First-principles data

α-Ga2O3 (R-3c) doped with Mo on 6.25% of the Ga sites (2.6×10²¹ cm⁻³), neutral dopants in a periodic supercell, undoped r2SCAN lattice parameters, without SOC by r²SCAN (remark: not checked against measurements) → mean energy of the minority-spin Mo d level in the conduction band (above the valence band edge) 5.70 eV, bottom of the minority-spin Mo d level in the conduction band (above the valence band edge) 5.47 eV, top of the minority-spin Mo d level in the conduction band (above the valence band edge) 6.00 eV, filling of the minority-spin Mo d level in the conduction band 0.0 %, share on Mo of the minority-spin Mo d level in the conduction band 76 %